First-principles data

Crystal	Space group	System	experiment	Method	Remark	Result
wolframite-type ScTaO4	P2/c	Mn substituting for Ta, 1 in 8	-	HSE06	-	calculated widest DOS gap near the Fermi level E_F 2.528 eV; calculated HOMO-LUMO gap 0.837 eV; total spin magnetic moment of the cell 2 μ_B; largest single-site spin moment (m_max) 2.471 μ_B
TiHf2NbO8	Cmmm	neutral O vacancy (next to 2 Hf and 1 Ti), 24-atom cell	-	HSE06	-	calculated widest DOS gap near the Fermi level E_F 2.190 eV; calculated HOMO-LUMO gap 0.969 eV; total spin magnetic moment of the cell 2 μ_B; largest single-site spin moment (m_max) 0.787 μ_B
ordered Cd0.8Hg0.2O	#87	-	-	HSE06	-	calculated band gap 0.00 eV
HfZr2Rh2NiAl3	Cm	neutral Hf-on-Rh antisite, 27-atom cell	-	HSE06	-	density of electronic states g(E) within roughly 0.4 eV on either side of the Fermi level 0.407 states/eV per atom
ZrNAt	Pmmn	-	-	DD-r2SCANH	-	calculated band gap 1.84 eV
ordered Cd0.75Hg0.25Se	#31	As_Se center (site 1 of 3), substitution level 1/16	-	optPBE-vdW	doubtful: it includes the strain energy of another functional's geometry	substitution energy 1.77 eV
Tl2MnSnTe4	I-42m	neutral Sn vacancy, 32-atom cell, from the pure elements	-	r2SCAN+rVV10	not the ground state	formation energy 3.02 eV
CrNi5	P-62m	Mn substituting for Ni (next to 3 Cr and 9 Ni), 1 in 30	-	r2SCAN	-	substitution energy -0.02 eV
Ni3In7	#229	Pb_In center (4-fold site), substitution level 1/28	-	r2SCAN	-	substitution energy 0.43 eV
Mn3FeP2	#6	-	-	EV93	doubtful	density of electronic states g(E) within roughly 0.4 eV on either side of the Fermi level 0.721 states/eV per atom; largest single-site spin moment (m_max) 3.136 μ_B
Sc4BiTe2Se	#10	Bi_Sc^{0} center (next to 2 Bi, 1 Se and 3 Te), pure-element reservoirs, 32-atom supercell	-	HSE06	doubtful: it includes the strain energy of another functional's geometry	formation energy 2.89 eV
YIrGe(110) surface	#62	7.2 Å slab	-	r2SCAN	-	average nearest-neighbour interatomic distance 2.566 Å; slab thickness between the outermost nuclei 6.485 Å; shortest interatomic distance 2.343 Å
Ti2CoNiPt4Al4	#8	-	-	MACE-MPA-0 (machine-learned potential)	-	formation energy per atom -0.76 eV/atom
CuAu-ordered CuInS2	#115	Ta_In center, substitution level 1/8	undoped CuInS2 (chalcopyrite, I-42d): band gap 1.53 eV	PBEsol	-	calculated widest DOS gap near the Fermi level E_F 0.275 eV; calculated HOMO-LUMO gap 0.000 eV
FeCoAl2(110) surface	#225	4.0 Å slab	-	r2SCAN	doubtful: it includes the strain energy of another functional's geometry	E_surf 1.98 J/m²
Ti2Mo3	#166	vanadium at the Mo position (8-fold site), substitution level 1/21	-	PBEsol	-	density of electronic states g(E) within roughly 0.4 eV on either side of the Fermi level 1.040 states/eV per atom; near-E_F spin polarization -1.16 %; largest single-site spin moment (m_max) 0.521 μ_B
TiCrMnAl(110) surface	#216	8.4 Å slab	-	PBEsol	-	calculated band gap 0.00 eV
BaIr	#194	-	-	PBEsol	-	V/N 29.1 Å3/atom
FePt6Ni5	#65	v_Pt^{0} center (next to 2 Fe, 6 Ni and 4 Pt), pure-element reservoirs, 36-atom supercell	-	PET-OMat-S (machine-learned potential)	-	formation energy 1.65 eV
GaGe2Bi(110) surface	#122	6.4 Å slab	-	PBEsol	-	E_surf 0.60 J/m²
Pt3Ni4Ge4	#156	Fe_Pt center (14-fold site), substitution level 1/9	-	r2SCAN+rVV10	-	density of electronic states g(E) within roughly 0.4 eV on either side of the Fermi level 0.448 states/eV per atom; near-E_F spin polarization 0.05 %; largest single-site spin moment (m_max) 2.529 μ_B
Ni2B(311) surface	#225	8.7 Å slab	-	OFR2	-	density of electronic states g(E) within roughly 0.2 eV on either side of the Fermi level 0.431 states/eV per atom
Cr3Si-type Mo3Al	-	Co_Mo center, x_Co = 4.17%	-	HSE06	-	density of electronic states g(E) within roughly 0.4 eV on either side of the Fermi level 0.426 states/eV per atom
HfZrS2Te2	#12	-	-	MS-PBEl	doubtful: it includes the strain energy of another functional's geometry	formation energy per atom -1.19 eV/atom